1. tetragonal ordered W0.5Mo0.5GeSi (P4/mmm), (110) face, 6.9 Å slab: r²SCAN DOS within ~0.2 eV of EF 0.695 states/eV per atom
2. tetragonal Ti4NbGa3 (I4/mcm): r²SCAN DOS within ~0.4 eV of EF 0.732 states/eV per atom, DOS spin polarization near EF -5.65 %, largest atomic spin magnetic moment 0.597 μ_B
3. orthorhombic chromium sulfide chloride (Pmmn), ultrathin sheet, 1L: HSE12 ionization potential (IP) 7.67 eV
4. monoclinic HfZr5N5 (C2/m): BEEF-vdW DOS within ~0.4 eV of EF 0.386 states/eV per atom
5. tetragonal ordered HfSi0.5Ge0.5 (P4/mmm): RPA@r²SCAN alloy formation enthalpy from the Fm-3m parent compounds HfSi and HfGe -13.99 meV/atom
6. orthorhombic MgRh3B (Amm2), B_i^{×} center, 30-atom host supercell, chemical potentials taken from the elemental phases: r²SCAN E_form -0.08 eV
7. orthorhombic Sr2Pd4CuGe3 (C222), Au_Pd center (site 2 of 3), substitution level 1/12: HSE DOS within ~0.4 eV of EF 0.385 states/eV per atom
8. VO2 (I4/m), (100) surface, 5.0 Å film: SOGGA (remark: doubtful: it includes the strain energy of another functional's geometry) surface energy γ 0.55 J/m²
9. trigonal SrMg5Bi4 (P-3m1), K_Sr center, substitution level 1/4: GGA-PBEsol theoretical E_gap (HOMO-LUMO) 0.000 eV
10. monoclinic ZrNbSe2Te2 (P2/m), Bi_Te center, substitution level 1/8: r²SCAN+D3(BJ) DOS within ~0.4 eV of EF 0.522 states/eV per atom
11. hexagonal Gd3Ag3SiGe2 (P-6): SevenNet-0 (machine-learned potential) isotropic shear modulus μ (Hill approximation) 29.63 GPa, VRH Young's modulus 79.33 GPa, highest Gamma-point phonon wavenumber of the calculated cell 235.1 cm⁻¹, alloy formation enthalpy from the P-62m parent compounds GdAgSi and GdAgGe 2.230 meV/atom, Poisson's ratio from the Hill-averaged bulk and shear moduli 0.339, polycrystalline longitudinal elastic wave velocity vl 3.803 km s⁻¹
12. monoclinic La5YAs6 (C2/m), (010) face, 6.4 Å slab: GGA-PBEsol DOS within ~0.2 eV of EF 0.529 states/eV per atom